DFT results

r2SCAN run on rhombohedral WSi2N4 (R3m, #160) finished: volume = 10.6 Å^3/atom
r2SCAN+U run on rhombohedral NiMn2TiO6 (R-3, #148) finished: crystal density = 5.10 g cm⁻³, E_compound − E_competing phases = 25 meV per atom
HSEsol run on Mg31BeSe31S (Cm) finished: total magnetic moment per atom = 0.00 μ_B/atom
r2SCAN, against HSE06's band edges run on monoclinic ZnBe2Se3 (Cc, #9), H_i defect finished: position of the defect's donor level below E_CBM = 1.96 eV, depth ΔE of the deepest defect level from the closer of E_c and E_v = 1.57 eV, E_A − E_V = 1.57 eV, formation energy of H_i⁺ at the VBM = 0.98 eV